DFT results

Crystal, Symmetry, System, Method, Remark, E_form [eV]
KCuO, I4/mmm, "neutral Cuᵢ, 36-atom cell, from the pure elements", PBE+rVV10L, doubtful: it includes the strain energy of another functional's geometry, 2.07
Sn3Ge4Si5, P3m1, "neutral Ge-on-Sn antisite (site 3 of 3), 36-atom cell, from the pure elements", DFT-r2SCAN, -, -0.34
beta-molybdenum(IV) telluride, -, "neutral Hᵢ, 24-atom cell, Mo-rich", r²SCAN+D3(BJ), -, 0.59
Sc₄SnO₈, C2/m, "neutral V_O (next to 1 Sc and 2 Sn), 26-atom cell, from the pure elements", DFT (LDA), doubtful: it includes the strain energy of another functional's geometry, 5.10